At the HSE06 on r2SCAN+rVV10 geometries level, antipolar o-Hf0.75Zr0.25O2 (Pbca) with 6.25% Sc cation substitution compensated by 1.56% vacancies on the O sublattice (stress-free, one quasi-random Hf23Zr7Sc2O63 cell) (remark: not checked against measurements) shows an energy referenced to the polar Pca21 structure of -9.7 meV per formula unit.
At the LDA level, antipolar orthorhombic (Pbca) ZrO2 with V on 3.12% of the cation sites and N on 1.56% of the anion sites (stress-free, one quasi-random Zr31VO63N cell) (remark: not checked against measurements) shows an energy referenced to the polar Pca21 structure of -10.8 meV per formula unit.
According to r2SCAN+rVV10, t-ZrO2 (space group P42/nmc) with 6.25% La on cation sites, 1.56% compensating V_O and 3.12% uncompensated V_O, each per O site (stress-free, one quasi-random Zr30La2O61 cell) (remark: this method missed its lab check) has an energy referenced to the polar Pca21 structure of -14.1 meV per formula unit.
At the LDA level, calcium and niobium co-doped HfO2, antipolar orthorhombic phase (Pbca), at 6.25% and 12.5% of cation sites, respectively (stress-free, one quasi-random Hf26Nb4Ca2O64 cell) (remark: not checked against measurements) shows an energy referenced to the polar Pca21 structure of -16.2 meV per formula unit.
At the PBEsol level, monoclinic-phase ZrO2 (P21/c) with 1.56% of anion sites occupied by N and 1.56% by H (stress-free, Zr32O62NH cell) (remark: not checked against measurements) shows an energy referenced to the polar Pca21 structure of -59.1 meV per formula unit.
At the r2SCAN+rVV10 level, antipolar orthorhombic (Pbca) HfO2 with Y on 3.12% of the cation sites and P on 3.12% of the cation sites (stress-free, one quasi-random Hf30YPO64 cell) (remark: not checked against measurements) shows an energy referenced to the polar Pca21 structure of -1.9 meV per formula unit.
At the r2SCAN+rVV10 level, undoped tetragonal Hf0.75Zr0.25O2 (P42/nmc) with charge-uncompensated vacancies on 6.25% of O sites (stress-free, one quasi-random Hf24Zr8O60 cell) (remark: this method missed its lab check) shows an energy referenced to the polar Pca21 structure of 48.5 meV per formula unit.
At the r2SCAN+rVV10 level, Tb-doped m-ZrO2 (P21/c), 18.8 cat% Tb, with 4.69% compensating O vacancies (stress-free, one quasi-random Zr26Tb6O61 cell) (remark: not checked against measurements; the polar phase is strongly distorted; a more distorted form of the stress-free polar phase is lower) shows an energy referenced to the polar Pca21 structure of -6.0 meV per formula unit.
At the PBEsol level, antipolar orthorhombic (Pbca) Hf0.5Zr0.5O2 with Al on 6.25% of the cation sites, Gd on 6.25% of the cation sites and compensating vacancies on 3.12% of the O sites (stress-free, one quasi-random Hf14Zr14Al2Gd2O62 cell) (remark: not checked against measurements) shows an energy referenced to the polar Pca21 structure of -15.2 meV per formula unit.
According to r²SCAN, Tb-doped m-Hf0.5Zr0.5O2 (P21/c), 12.5 cat% Tb, with 3.12% compensating O vacancies (stress-free, one quasi-random Hf14Zr14Tb4O62 cell) (remark: not checked against measurements) has an energy referenced to the polar Pca21 structure of -27.4 meV per formula unit.
According to PBEsol, antipolar orthorhombic (Pbca) ZrO2 with Mg on 3.12% of the cation sites and W on 3.12% of the cation sites (stress-free, one quasi-random Zr30MgWO64 cell) (remark: not checked against measurements) has an energy referenced to the polar Pca21 structure of -11.2 meV per formula unit.
According to PBEsol, antipolar orthorhombic (Pbca) ZrO2 with N on 1.56% of the anion sites and F on 1.56% of the anion sites (stress-free, Zr32O62NF cell) (remark: not checked against measurements) has an energy referenced to the polar Pca21 structure of -9.7 meV per formula unit.
According to r2SCAN+rVV10, Sr-doped m-Hf0.75Zr0.25O2 (P21/c), 6.25 cat% Sr, with 3.12% compensating O vacancies (stress-free, one quasi-random Hf23Zr7Sr2O62 cell) (remark: not checked against measurements) has an energy referenced to the polar Pca21 structure of -17.9 meV per formula unit.
At the r²SCAN level, P42/nmc-phase ZrO2 whose cation sites are 6.25% Pr and whose O sites are 1.56% vacant, the vacancies compensating the dopant (stress-free, one quasi-random Zr30Pr2O63 cell) (remark: the same calculation in r2SCAN+rVV10 missed its lab check) shows an energy referenced to the polar Pca21 structure of 4.2 meV per formula unit.
According to HSE06 on r2SCAN+rVV10 geometries, La:HfO2, monoclinic P21/c, with La on 6.25% of cation sites, compensating V_O on 1.56% and uncompensated V_O on 3.12% of O sites (stress-free, one quasi-random Hf30La2O61 cell) (remark: not checked against measurements) has an energy referenced to the polar Pca21 structure of -37.6 meV per formula unit.
According to HSE06 on r2SCAN+rVV10 geometries, scandium and phosphorus co-doped HfO2, antipolar orthorhombic phase (Pbca), at 3.12% and 3.12% of cation sites, respectively (stress-free, one quasi-random Hf30ScPO64 cell) (remark: not checked against measurements) has an energy referenced to the polar Pca21 structure of -0.6 meV per formula unit.
At the r²SCAN level, lanthanum- and fluorine-doped tetragonal Hf0.5Zr0.5O2 (space group P42/nmc) with La on 3.12% of the cation sites and F on 1.56% of the anion sites (stress-free, one quasi-random Zr16Hf15LaO63F cell) (remark: the same calculation in r2SCAN+rVV10 missed its lab check) shows an energy referenced to the polar Pca21 structure of 51.4 meV per formula unit.
At the HSE06 on r2SCAN+rVV10 geometries level, ZrO2 in the tetragonal P42/nmc phase with S at an anion-site fraction of 1.56% (stress-free, Zr32O63S cell) (remark: the same calculation in r2SCAN+rVV10 missed its lab check) shows an energy referenced to the polar Pca21 structure of 39.1 meV per formula unit.
At the LDA level, monoclinic (P21/c) Hf0.25Zr0.75O2 with Ti on 3.12% of the cation sites (stress-free, one quasi-random Zr24Hf7TiO64 cell) (remark: not checked against measurements) shows an energy referenced to the polar Pca21 structure of -43.0 meV per formula unit.
At the HSE06 on r2SCAN+rVV10 geometries level, Ba/W co-doped tetragonal Hf0.5Zr0.5O2 (P42/nmc) with 6.25% Ba and 6.25% W on the cation sites (stress-free, one quasi-random Hf14Zr14Ba2W2O64 cell) (remark: the same calculation in r2SCAN+rVV10 missed its lab check; the tetragonal cell is distorted, and is tetragonal only on average) shows an energy referenced to the polar Pca21 structure of -16.5 meV per formula unit.
At the r²SCAN level, strontium and tungsten co-doped Hf0.5Zr0.5O2, antipolar orthorhombic phase (Pbca), at 6.25% and 6.25% of cation sites, respectively (stress-free, one quasi-random Hf14Zr14Sr2W2O64 cell) (remark: not checked against measurements) shows an energy referenced to the polar Pca21 structure of -10.2 meV per formula unit.
According to PBEsol, Ca/W co-doped orthorhombic Pbcn HfO2 with 3.12% Ca and 3.12% W on the cation sites (stress-free, one quasi-random Hf30CaWO64 cell) (remark: not checked against measurements) has an energy referenced to the polar Pca21 structure of 51.1 meV per formula unit.
At the HSE06 on r2SCAN+rVV10 geometries level, monoclinic (P21/c) ZrO2 with Sc on 6.25% of the cation sites and Cl on 3.12% of the anion sites (stress-free, one quasi-random Zr30Sc2O62Cl2 cell) (remark: not checked against measurements) shows an energy referenced to the polar Pca21 structure of -62.5 meV per formula unit.